First-principles data

## tetragonal Fe$_2$CoNi (No. 123)
MACE-MPA-0 (machine-learned potential) results
VRH shear modulus G: 57.31 GPa
isotropic Young's modulus in the Voigt–Reuss–Hill (VRH) scheme: 153.2 GPa
elastic stiffness constant C$_{11}$: 190.5 GPa
elastic stiffness constant C$_{12}$: 116.3 GPa
elastic stiffness constant C$_{13}$: 153.3 GPa
elastic stiffness constant C$_{33}$: 199.6 GPa

## δ-TiH$_2$(1 1 1) (No. 225), 7.7 Å film
PBE results
surface energy: 1.28 J/m^2

## tetragonal ThOS(1 0 0) (No. 129), 5.9 Å film
TPSS results
valence band maximum below the vacuum level: 5.31 eV

## karelianite (V$_2$O$_3$), (0001)-oriented surface, 9.6 Å film
PBE results
surface energy: 1.43 J/m^2